First-principles data

crystal	symmetry	case	method	density of states within about 0.4 eV of the Fermi level [states/eV per atom]
Ta2Au	Fmmm	Zr substituting for Ta, 12.5% Zr	BLYP	0.747